Simulation summary

With hybrid DFT (HSE06), we obtain for a Pt substitutional on Si (PtSi) in alpha-Si3N4 (Wyckoff position 6c, coordinated by 4 N at an average distance of 1.74 Å) (remark: a charge may not be stable) a highest stable charge of 2 e.
Calculations on the N interstitial (N_{i}) in corundum (Al2O3) with hybrid DFT (HSE06) (remark: a lower state may be missing; a further charge may be stable; this method missed its lab check) yield a highest stable charge of 3 e.
With hybrid DFT (HSE06), we obtain for a Hf substitutional on Zn (HfZn) in ZnTe a highest stable charge of 2 e and a lowest stable charge of -1 e.
Calculations on a H substitutional on Te (HTe) in 2H-MoTe2 with DD-RSH-CAM (remark: this method missed its lab check) yield a highest stable charge of 1 e and a lowest stable charge of -1 e.
With hybrid DFT (HSE06), we obtain for interstitial Na in tetragonal PbTiO3 (P4mm) (remark: a lower state may be missing; this method missed its lab check) a highest stable charge of 1 e and a lowest stable charge of 0.00 e.
With r2SCAN with HSE06 band edges, we obtain for Hf on Li's site in ferroelectric LiNbO3 (R3c) (remark: a further charge may be stable) a highest stable charge of 3 e and a lowest stable charge of 2 e.
With hybrid DFT (HSE06), we obtain for a Si substitutional on O (SiO) in romarchite (SnO) (remark: a further charge may be stable; a charge may not be stable; this method missed its lab check) a highest stable charge of 0.00 e and a lowest stable charge of -2 e.
Calculations on a Sn substitutional on S (SnS) in 3R-MoS2 (Wyckoff 3a site, 3-fold coordinated by Mo, mean neighbour distance 2.40 Å) with r2SCAN+rVV10 with HSE06 band edges yield a highest stable charge of 1 e and a lowest stable charge of -2 e.
Calculations on the Si interstitial (Si_{i}) in ordered Ga0.125Al0.875N (No. 8) (atomically ordered alloy) with DD-RSH-CAM (remark: a lower state may be missing; this method missed its lab check) yield a highest stable charge of 4 e and a lowest stable charge of -2 e.
Calculations on the Mo interstitial (Mo_{i}) in CuAu-ordered Ga0.5Al0.5As (No. 115) (atomically ordered alloy) with DD-RSH-CAM (remark: a lower state may be missing; this method missed its lab check) yield a highest stable charge of 2 e and a lowest stable charge of 0.00 e.
With r2SCAN+rVV10 with HSE06 band edges, we obtain for H on Se's site in GeAsSe (Pnna) (remark: this method missed its lab check) a highest stable charge of 1 e and a lowest stable charge of -1 e.
With r2SCAN with HSE06 band edges, we obtain for Hf on Zr's site in ZrO2 (P42/nmc) (remark: the carriers may be the host's own; a charge may not be stable) a highest stable charge of 2 e.
Calculations on Sn on W's site in 2H-WS2 (P63/mmc) with hybrid DFT (HSE06) (remark: a lower state may be missing) yield a highest stable charge of 0.00 e.
With hybrid DFT (HSE06), we obtain for a Ta substitutional on Mo (TaMo) in 2H-MoSe2 (remark: this method missed its lab check) a highest stable charge of 0.00 e and a lowest stable charge of -1 e.
With DD-RSH-CAM, we obtain for the Zn interstitial (Zn_{i}) in rutile TiO2 (No. 136) (remark: a lower state may be missing; a further charge may be stable; this method missed its lab check) a highest stable charge of 2 e and a lowest stable charge of 0.00 e.
With hybrid DFT (HSE06), we obtain for an As substitutional on Te (AsTe) in rhombohedral Sb2Te3 (Wyckoff position 6c, coordinated by 3 Sb at an average distance of 3.00 Å) (remark: this method missed its lab check) a highest stable charge of 0.00 e and a lowest stable charge of -1 e.